{"formula": "hydroxylated monoclinic HfO2(-111), with 2.3 terminal OH and 2.3 bridging OH per nm²", "case": "one impact of a neutral 25 eV Ar atom, incident along the normal, aimed at a point 0.1 Å from the highest Hf atom, on a line that passes 1.78 Å from O 0.7 Å below the top and 0.10 Å from Hf 1.7 Å below the top, slab at 0 K, depths below the host's highest atom, negative above it", "xc": "r²SCAN molecular dynamics", "remark": "one trajectory, not a mean", "projectile nearest-neighbour distance after 1.2 fs [Å]": 3.61, "projectile nearest-neighbour distance after 7.1 fs [Å]": 3.10, "projectile nearest-neighbour distance after 13 fs [Å]": 2.67, "projectile nearest-neighbour distance after 18.9 fs [Å]": 2.29, "projectile nearest-neighbour distance after 26.2 fs [Å]": 1.74, "projectile nearest-neighbour distance after 30.2 fs [Å]": 1.57}
{"formula": "bare (110) face of W", "case": "one impact of a neutral 25 eV H atom, normally incident, aimed 0.87 Å from a top-layer W atom and 0.84 Å from one 2.1 Å deep, substrate temperature 0 K, depths relative to the highest substrate atom, negative above it", "xc": "r²SCAN molecular dynamics", "remark": "one trajectory, not a mean; leaves out the loss to the electrons, which may be larger", "projectile nearest-neighbour distance after 5.6 fs [Å]": 1.61, "projectile nearest-neighbour distance after 6.5 fs [Å]": 1.58, "projectile nearest-neighbour distance after 18.3 fs [Å]": 1.34, "projectile nearest-neighbour distance after 31.6 fs [Å]": 1.25, "projectile nearest-neighbour distance after 37.7 fs [Å]": 0.86, "projectile nearest-neighbour distance after 43.8 fs [Å]": 1.32}
{"formula": "initially clean buckled-dimer Si(100)-p(2×2) with 10.2 Cl atoms added per nm²", "case": "one impact of a neutral 25 eV Kr atom, normal incidence, aimed 0.1 Å from the highest Si atom, on a line passing 1.85 Å from an Cl 1.0 Å above the top and 0.10 Å from an Si at the top, slab at 0 K, depths below the host's highest atom, negative above it", "xc": "r²SCAN molecular dynamics", "remark": "one trajectory, not a mean", "projectile nearest-neighbour distance after 1.3 fs [Å]": 3.83, "projectile nearest-neighbour distance after 9.8 fs [Å]": 3.27, "projectile nearest-neighbour distance after 18.5 fs [Å]": 2.77, "projectile nearest-neighbour distance after 27.4 fs [Å]": 2.40, "projectile nearest-neighbour distance after 37.8 fs [Å]": 1.90, "projectile nearest-neighbour distance after 43.2 fs [Å]": 1.81}
{"formula": "β-Si3N4(0001), bare and reconstructed", "case": "one impact of a neutral 50 eV Ar atom, polar angle 55° from the surface normal, flight line 0.82 Å from N 0.5 Å down from the top and 1.53 Å from Si 1.9 Å down from the top, slab temperature 0 K, depth = distance below the highest host atom, negative if above", "xc": "r²SCAN molecular dynamics", "remark": "one trajectory, not a mean", "projectile nearest-neighbour distance after 0.8 fs [Å]": 3.85, "projectile nearest-neighbour distance after 5 fs [Å]": 3.59, "projectile nearest-neighbour distance after 9.2 fs [Å]": 3.31, "projectile nearest-neighbour distance after 13.4 fs [Å]": 3.14, "projectile nearest-neighbour distance after 17.6 fs [Å]": 3.09, "projectile nearest-neighbour distance after 21.7 fs [Å]": 2.73}
{"formula": "monolayer MoS2", "case": "one impact of a neutral 25 eV Ne atom, normal incidence, impact parameters 1.44 and 1.89 Å to two top-layer S atoms, slab at 0 K, depth measured from the topmost host atom, positive inward", "xc": "r²SCAN molecular dynamics", "remark": "one trajectory, not a mean", "projectile nearest-neighbour distance after 0.8 fs [Å]": 3.25, "projectile nearest-neighbour distance after 5 fs [Å]": 2.69, "projectile nearest-neighbour distance after 9.3 fs [Å]": 2.17, "projectile nearest-neighbour distance after 13.7 fs [Å]": 1.78, "projectile nearest-neighbour distance after 16.6 fs [Å]": 1.67, "projectile nearest-neighbour distance after 18.7 fs [Å]": 1.68}